Simulation summary

Mo(CH3C(CH2)(CH3)N)((CH3)3CN)(N(CH3)2)2 adsorbed on Mo(321)
functional: r2SCAN+rVV10//rev-vdW-DF2
remark: the same calculation in rev-vdW-DF2 missed its lab check; some starts fell apart, so it may be short-lived
formation energy (reference phases: Mo(s), CH4(g), NH3(g), H2(g)): 6.20 eV

InGaZnO4 [P2/m], Ag on Ga's site, with its cations ordered, net spin 1 μB at charge -1 and 0 μB at charge -2
functional: HISS
ΔQ (-1/-2): 3.39 amu^½ Å
largest atomic displacement between the -1 and -2 charge states: 0.34 Å

a-HfO2 with an OH site density of 6.7 sites/nm², full inhibitor layer of diethyl sulfide (bound by Et2S → Et2S*), 1.19 nm² cell, 2.5 molecules per nm²
functional: transition-state theory on r2SCAN+rVV10
remark: this method missed its lab check on layers' densities and losses; one patch of a glass that a learned potential made; this layer may not form
lg(k_des/s⁻¹), molecular desorption, T = 150 °C: 8.6
lg(k_des/s⁻¹), molecular desorption, T = 250 °C: 10.2
lg(k_des/s⁻¹), molecular desorption, T = 350 °C: 11.3
lg(k_des/s⁻¹), molecular desorption, T = 450 °C: 12.0

amorphous InGaZnO_x (In/Ga/Zn molar ratio 2/3/1), In atom (neighbours O at 2.12, 2.20, 2.22, 2.25, 2.28 and 2.33 Å; nearest metal Zn at 3.15 Å; 4.9 Å from the defect) at an O vacancy (charge +1; the missing O was bonded to 2 In and 2 Ga; nearest metals In at 2.0 Å, In at 2.4 Å, Ga at 2.4 Å, Ga at 2.7 Å and Zn at 3.1 Å)
functional: LAK on r2SCAN geometries
remark: a learned potential made the glass; it may ionize in a larger cell; this form is never the stable one in HSE06
l = 0 component of the spin population in the atom's PAW augmentation sphere: 0.004 electrons
spin-up minus spin-down p occupancy of the atom's PAW sphere: 0.001 electrons
local d spin magnetization in the PAW sphere: 0.000 electrons

a free-standing (100) film of 12 cation layers cut from anatase (I41/amd) TiO2, bare
functional: one-shot HSE06 on r2SCAN+rVV10 orbitals and geometries
remark: not checked against measurements
surface energy γ (mean of both faces): 0.70 J/m²

gas-phase conversion of BCl3 to BCl2SiHCl2 via silylation by SiH2Cl2 with release of HCl
functional: PW6B95-D3(BJ)//ωB97X-D3(BJ)
remark: not checked against measurements
molar reaction enthalpy Δ_rH at T = 298 K: 90.5 kJ/mol

4H-silicon carbide, Pd substitutional on Si (PdSi), in its lowest form at each charge
functional: HSE
remark: not checked against measurements
thermodynamic transition level ε(0/-1) relative to the valence band maximum at a hydrostatic volumetric strain of -1.5%: 1.585 eV
thermodynamic transition level ε(0/-1) relative to the valence band maximum at a hydrostatic volumetric strain of +1.5%: 1.538 eV
CTL (0/-1) referenced to the valence band edge, -2% in-plane biaxial strain on (001): 1.600 eV
CTL (0/-1) referenced to the valence band edge, +2% in-plane biaxial strain on (001): 1.351 eV
(0/-1) charge transition level above the VBM at -1% strain under uniaxial stress along [100], most favorable defect orientation: 1.563 eV
(0/-1) charge transition level above the VBM at +1% strain under uniaxial stress along [100], most favorable defect orientation: 1.547 eV

gaseous WClBr2⁺, triplet, cation of: dibromochlorotungsten
functional: ωB97X-D3(BJ)
remark: a ground state's spin is unsure
W-Cl internuclear distance: 2.167 Å
shortest center-to-ligand W-Br distance: 2.309 Å
maximum centre-to-ligand W–Br distance: 2.323 Å
angle between two W–Br bonds: 112 °
smallest bromine–tungsten–chlorine angle: 118 °
maximum Br-W-Cl angle: 129 °

the gas-phase dissociative electron attachment e⁻ + SiF(OH)2 → SiF(OH)⁻ + OH
functional: ωB97M-V//ωB97X-D3(BJ)
remark: not checked against measurements
thermodynamic energy threshold E_thr at 0 K: 3.34 eV

CHCH2CH2C on Ir(211)
functional: rev-vdW-DF2
remark: this method missed its lab check
E_f (vs. CH4(g), H2(g)): 2.26 eV

silicon, H-Au pair (H_i–Au_Si), charge 0, Cs symmetry, local vibrational mode: the highest of 2, mainly a stretch of Au-H
functional: r²SCAN
remark: the ground state's spin is unsure
deuterium isotopic shift Δν in the harmonic approximation (D substituted for the defect H): -455.4 cm-1
harmonic isotopic frequency ratio ω_H/ω_D (D substituted for the H atom of the defect): 1.410

O dangling bond backed by a single Al near the interface of amorphous Al2O3 deposited on monolayer MoS2, 0.3 Å into the amorphous Al2O3 from interface 2
functional: r2SCAN+rVV10
remark: one site in one model; a metastable level in HSE06; includes a wider rearrangement of the stack; the carrier is trapped on other atoms nearby; not converged with the cell's size; the same calculation in HSE06 missed its lab check
E_t − E_V (+1/0, ML MoS2): 1.39 eV